Calculated properties

HSE06 + SOC run on interface of InAsSb (81.25% Sb) with InGaSb (81.25% In) grown on InSb(001) (remark: a layer has next to no gap) finished: band offset CBM(In₀.₈₁₂₅Ga₀.₁₈₇₅Sb) − CBM(InAs₀.₁₈₇₅Sb₀.₈₁₂₅) = 0.161 eV, band offset VBM(InAs₀.₁₈₇₅Sb₀.₈₁₂₅) − VBM(In₀.₈₁₂₅Ga₀.₁₈₇₅Sb) = -0.066 eV, calculated band gap of InAs₀.₁₈₇₅Sb₀.₈₁₂₅ = -0.130 eV, calculated band gap of In₀.₈₁₂₅Ga₀.₁₈₇₅Sb = -0.034 eV
r²SCAN+rVV10 with HSE06 band edges run on ZrO₂(100) [P4₂/nmc]/GaN(110) [F4̄3m] heterointerface finished: band offset VBM(ZrO₂) − VBM(GaN) = -1.37 eV, band offset CBM(ZrO₂) − CBM(GaN) = 1.32 eV [experiment: the interface of GaN with ZrO2: valence band offset 1 eV (GaN's edge is the higher, film, ZrO2 by atomic layer deposition, XPS), conduction band offset 1.2 eV (ZrO2's edge is the higher, film, ZrO2 by atomic layer deposition, XPS)]
r²SCAN+rVV10 run on P63/mmc Ti2AlN(10-10) on I41/amd ZrSiO4(100) finished: minimum interfacial distance = 2.04 Å, interfacial dipole = 0.71 eV
r²SCAN+rVV10 run on PtSn(101̄0) [P6₃/mmc]/TiSe₂(0001) [P3̄m1] stack finished: work of interfacial separation = 0.65 J m⁻², minimum interfacial distance = 2.71 Å, ΔΦ (PtSn relative to TiSe₂) = -0.98 eV
r²SCAN+rVV10 with HSE06 band edges run on SnO₂(100) [P4₂/mnm]/AgBr(110) [Fm3̄m] heterointerface finished: band offset VBM(SnO₂) − VBM(AgBr) = -1.97 eV, band offset CBM(SnO₂) − CBM(AgBr) = -1.06 eV
HSE06 + SOC run on Si0.9375Ge0.0625/Ge on Ge(001) finished: band offset CBM(Ge) − CBM(Si₀.₉₃₇₅Ge₀.₀₆₂₅) = 0.726 eV, band offset VBM(Si₀.₉₃₇₅Ge₀.₀₆₂₅) − VBM(Ge) = -0.478 eV, calculated band gap of Si₀.₉₃₇₅Ge₀.₀₆₂₅ = 0.468 eV, calculated band gap of Ge = 0.716 eV
r²SCAN+rVV10 run on Ca₄Sb₂O(001) [I4/mmm]/SnF₄(001) [I4/mmm] stack finished: work of interfacial separation = 0.77 J m⁻², minimum interfacial distance = 2.19 Å, interfacial dipole = -2.90 eV
r²SCAN+rVV10 run on LaN(100) [Fm3̄m]/PtAs₂(100) [Pa3̄] stack finished: work of interfacial separation = 1.22 J m⁻², minimum interfacial distance = 1.89 Å, interfacial dipole = -2.62 eV
dielectric-dependent PBE0 run on amorphous Al2Ba2O5 on monolayer MoS2 (remark: a learned potential made the glass; this method failed its lab check) finished: calculated gate dielectric bandgap = 5.553 eV
r²SCAN with HSE06 band edges run on NiSi/GaP(100) stack (remark: this method failed a lab check: a barrier's change between two contacts on one III–V crystal; this method failed a lab check: a barrier's change between two nitrides or other such compounds on Si or Ge) finished: n-type Schottky barrier = 1.18 eV, p-type Schottky barrier = 1.06 eV
r²SCAN with HSE06 band edges run on Pd₂Ge/BP(110) stack (remark: this method failed a lab check: a barrier's change between two contacts on one III–V crystal; this method failed a lab check: a barrier's change between two nitrides or other such compounds on Si or Ge) finished: n-type Schottky barrier = 1.36 eV, p-type Schottky barrier = 0.59 eV
r²SCAN+rVV10 run on Cu(111) on top of Ta₂O₅(100) (remark: this method failed a lab check: a work of adhesion's change between two substrates) finished: work of separation (WoS) = 0.83 J m⁻², interfacial work of adhesion (bounded above by 2γ of the metal) = 0.83 J m⁻², wetting angle θ = 124 °
r²SCAN run on amorphous Ta0.6Zr0.4O2.3 on GaN (remark: a learned potential made the glass) finished: insulator density = 6.409 g/cm^3, electronic contribution to the insulator's dielectric constant = 4.076
r²SCAN+rVV10 with HSE06 band edges run on HfSi₂(010) [Cmcm]/CdS(100) [F4̄3m] interface (remark: this method failed a lab check: a barrier's change between two metals on one substrate) finished: n-type Schottky barrier = 0.85 eV, p-type Schottky barrier = 1.26 eV
r²SCAN+rVV10 run on ScAlN₂(010) [Pmc2₁]/Rh(100) [Fm3̄m] stack (remark: an idealized interface; this method failed its lab check) finished: reciprocal of the frozen-ion interface capacitance per unit area = -1.4 m²/F, interface contribution to EOT (frozen ions) = -0.5 Å
HSE06 + SOC run on interface of AlAsSb (87.5% Sb) with HgCdSe (31.25% Hg) grown on AlAs₀.₁₂₅Sb₀.₈₇₅(110) (remark: this method failed a lab check: barrier for electrons) finished: band offset CBM(Hg₀.₃₁₂₅Cd₀.₆₈₇₅Se) − CBM(AlAs₀.₁₂₅Sb₀.₈₇₅) = -1.507 eV
r²SCAN+rVV10 run on TaO₂(100) [P4₂/mnm]/Si₃N₄(101̄0) [P6₃/m] stack (remark: this method failed a lab check: work of separation) finished: work of interfacial separation = 2.47 J m⁻²
r²SCAN+rVV10 with HSE06 band edges run on Cd(0001) [P6₃/mmc]/Ba₄Ta₂O₉(0001) [P6₃/m] interface (remark: this method failed a lab check: a barrier's change between two metals on one substrate) finished: n-type Schottky barrier = 2.22 eV, p-type Schottky barrier = 3.38 eV
r²SCAN+rVV10 run on YGe(010) [Cmcm]/GeSe(100) [Pnma] stack (remark: this method failed a lab check: work of separation) finished: work of interfacial separation = 1.41 J m⁻²
r²SCAN+rVV10 with HSE06 band edges run on Nb₅Te₄(110) [I4/m]/TiO₂(100) [P4₂/mnm] interface (remark: this method failed a lab check: a barrier's change between two metals on one substrate) finished: n-type Schottky barrier = 0.47 eV, p-type Schottky barrier = 2.91 eV
r²SCAN+rVV10 with HSE06 band edges run on BaZnOS(010) [Cmcm]/As₂O₅(100) [P2₁2₁2₁] heterointerface finished: band offset VBM(BaZnOS) − VBM(As₂O₅) = 2.80 eV, band offset CBM(BaZnOS) − CBM(As₂O₅) = 2.39 eV
r²SCAN run on RhGe/AlGaN₂(101̄0) stack finished: γ_int = 2.19 J m⁻²
r²SCAN run on ErS/SiGe(100) stack finished: γ_int = 0.68 J m⁻²
r²SCAN with HSE06 band edges run on TaSi₂/Ge(100) stack finished: n-type Schottky barrier = 0.54 eV, p-type Schottky barrier = 0.11 eV
r²SCAN+rVV10 run on AgGaSe₂(101) [I4̄2d]/CaNb₂O₄(100) [Pbcm] stack finished: work of interfacial separation = 1.05 J m⁻², minimum interfacial distance = 2.69 Å, interfacial dipole = 0.76 eV
HSE06 + SOC run on In0.8125Ga0.1875As/AlSb on Al0.5Ga0.5Sb(001) finished: band offset CBM(AlSb) − CBM(In₀.₈₁₂₅Ga₀.₁₈₇₅As) = 1.406 eV, band offset VBM(In₀.₈₁₂₅Ga₀.₁₈₇₅As) − VBM(AlSb) = -0.074 eV, calculated band gap of In₀.₈₁₂₅Ga₀.₁₈₇₅As = 0.169 eV, calculated band gap of AlSb = 1.500 eV
r²SCAN with HSE06 band edges run on HfRh₃/6H-SiC(0001) stack (remark: this method failed its lab check) finished: n-type Schottky barrier = 1.15 eV, p-type Schottky barrier = 1.76 eV
r²SCAN+rVV10 run on R-3m SnSb2Te4(0001) on F-43m ZnTe(111)B finished: work of interfacial separation = 0.23 J m⁻², minimum interfacial distance = 3.97 Å, interfacial dipole = 0.09 eV
r²SCAN with HSE06 band edges run on LaRu₂/AlP(001) stack (remark: this method failed its lab check) finished: n-type Schottky barrier = 0.36 eV, p-type Schottky barrier = 1.90 eV
HSE06 + SOC run on AlAs0.9375Sb0.0625/GaAs0.9375Sb0.0625 on AlAs0.9375Sb0.0625(001) finished: band offset CBM(GaAs₀.₉₃₇₅Sb₀.₀₆₂₅) − CBM(AlAs₀.₉₃₇₅Sb₀.₀₆₂₅) = -0.238 eV, band offset VBM(AlAs₀.₉₃₇₅Sb₀.₀₆₂₅) − VBM(GaAs₀.₉₃₇₅Sb₀.₀₆₂₅) = -0.547 eV, calculated band gap of AlAs₀.₉₃₇₅Sb₀.₀₆₂₅ = 1.856 eV, calculated band gap of GaAs₀.₉₃₇₅Sb₀.₀₆₂₅ = 1.070 eV
r²SCAN+rVV10 with HSE06 band edges run on CrSb(101̄0) [P6₃/mmc]/KN₃(112) [I4/mcm] interface (remark: this method failed a lab check: a barrier's change between two metals on one substrate) finished: n-type Schottky barrier = 2.46 eV, p-type Schottky barrier = 3.06 eV
HSE06 + SOC run on interface of Al₀.₃₁₂₅Ga₀.₆₈₇₅As₀.₆₂₅P₀.₃₇₅ with In₀.₁₈₇₅Al₀.₄₃₇₅Ga₀.₃₇₅P grown on GaAs₀.₃₇₅P₀.₆₂₅(001) finished: band offset CBM(In₀.₁₈₇₅Al₀.₄₃₇₅Ga₀.₃₇₅P) − CBM(Al₀.₃₁₂₅Ga₀.₆₈₇₅As₀.₆₂₅P₀.₃₇₅) = -0.143 eV, band offset VBM(Al₀.₃₁₂₅Ga₀.₆₈₇₅As₀.₆₂₅P₀.₃₇₅) − VBM(In₀.₁₈₇₅Al₀.₄₃₇₅Ga₀.₃₇₅P) = 0.463 eV, calculated band gap of Al₀.₃₁₂₅Ga₀.₆₈₇₅As₀.₆₂₅P₀.₃₇₅ = 1.901 eV, calculated band gap of In₀.₁₈₇₅Al₀.₄₃₇₅Ga₀.₃₇₅P = 2.221 eV